Compound & Symmetry & Theory & Remark & Enthalpy of formation [eV per atom] \\
\hline
tetragonal SnGe$_{4}$S$_{2}$Te$_{3}$ & I4mm & r2SCAN meta-GGA & - & -0.04 \\
rhombohedral BaCaSn$_{2}$O$_{6}$ & R32 & SevenNet-l3i5 (machine-learned potential) & - & -2.16 \\
tetragonal Hf$_{2}$OsIn & P4/mmm & WC & doubtful: it includes the strain energy of another functional's geometry & -0.38 \\
orthorhombic V$_{5}$ZnC$_{2}$ & Immm & PET-OMat-S (machine-learned potential) & - & -0.33 \\
cubic Tl2WBr6 & Fm-3m & MACE-MPA-0 (machine-learned potential) & - & -0.81 \\
tetragonal Sc$_{2}$MnFeIr$_{2}$Al$_{2}$ & P-4m2 & PET-OMat-S (machine-learned potential) & - & -0.59 \\
monoclinic BaPbHgO$_{2}$Cl$_{2}$ & Cm & r2SCAN meta-GGA & - & -1.77 \\
Co2RuAl4 & R3m & MACE-MPA-0 (machine-learned potential) & - & -0.15 \\
tetragonal SnPb$_{4}$SeTe$_{4}$ & I4/mmm & PET-MAD-S 1.6 (machine-learned potential) & - & -0.48 \\
trigonal FeMn$_{2}$Pt$_{3}$ & P3m1 & r2SCAN meta-GGA & not the ground state; doubtful: it includes the strain energy of another functional's geometry & -0.27 \\
trigonal B$_{4}$NP$_{2}$As & P3m1 & PET-OMAD-S (machine-learned potential) & - & -0.15 \\
Y2Ag2Al3 & C2/m & r²SCAN+rVV10 & - & -0.44 \\
trigonal SnMo$_{3}$S$_{6}$Te$_{2}$ & P3m1 & HSE06+D3(BJ) & doubtful: it includes the strain energy of another functional's geometry & -0.57 \\
orthorhombic CsPbBr$_{3}$ & Cmcm & PET-OMat-S (machine-learned potential) & - & -1.45 \\
orthorhombic V$_{4}$Al & Fmmm & DFT (PBEsol) & - & -0.07 \\
Hf2Zr2Pt3Au & P1 & PET-MAD-S 1.6 (machine-learned potential) & - & -0.83 \\
tetragonal Y$_{4}$AgZn & P4/mmm & HSE06 hybrid DFT & doubtful: it includes the strain energy of another functional's geometry & -0.23 \\
tetragonal SrCdO2 & P4/mmm & HSE06 hybrid DFT & doubtful: it includes the strain energy of another functional's geometry & -1.88 \\
trigonal ZnSnCl$_{6}$ & P-3 & DFT (PBEsol) & - & -0.97 \\
BeMg4Se5 & I-4 & PET-OMAD-S (machine-learned potential) & - & -1.11 \\
monoclinic CsRbO$_{2}$ & C2/c & LAK & doubtful: it includes the strain energy of another functional's geometry & -1.21 \\
monoclinic Ru$_{3}$CoCu$_{6}$Al$_{2}$ & Cm & PET-OMat-S (machine-learned potential) & - & -0.03 \\
InCuSc2O4 & P-6m2 & MACE-MPA-0 (machine-learned potential) & - & -2.56 \\
MgCa2ZnO4 & Pmm2 & RPA@r²SCAN & - & -2.58 \\